TlNbO(P$_2$O$_7$) (P2$_1$/c, No. 14) was studied in r2SCAN meta-GGA, where its V$_{zz}$(Tl) equals -11.2 ×10²¹ V/m², its η$_Q$(Tl) equals 0.37, its V$_{zz}$(Nb) equals -7.34 ×10²¹ V/m², its η$_Q$(Nb) equals 0.33, its magnitude of the Nb quadrupole coupling constant equals 56.8 MHz and its highest pure quadrupole resonance frequency of niobium equals 9.38 MHz.
Rb$_2$KNbOF$_5$ (I4mm, No. 107) was studied in r2SCAN meta-GGA, where its V$_{zz}$(O) equals -5.20 ×10²¹ V/m², its η$_Q$(O) equals 0.00, its magnitude of the O quadrupole coupling constant equals 3.22 MHz and its highest pure quadrupole resonance frequency of oxygen equals 0.965 MHz.
YBO$_2$Te (Cmc2$_1$, No. 36) was studied in r2SCAN meta-GGA, where its V$_{zz}$(Y) equals -6.58 ×10²¹ V/m², its η$_Q$(Y) equals 0.58, its V$_{zz}$(B) equals 2.49 ×10²¹ V/m², its η$_Q$(B) equals 0.54, its magnitude of the B quadrupole coupling constant equals 2.44 MHz and its highest pure quadrupole resonance frequency of boron equals 1.28 MHz.
C$_7$H$_7$BrSe (Pna2$_1$, No. 33) was studied in r2SCAN+rVV10, where its V$_{zz}$(Se) equals -53.9 ×10²¹ V/m², its η$_Q$(Se) equals 0.58, its V$_{zz}$(Br) equals 72.9 ×10²¹ V/m², its η$_Q$(Br) equals 0.08, its magnitude of the Br quadrupole coupling constant equals 544 MHz and its highest pure quadrupole resonance frequency of bromine equals 272 MHz.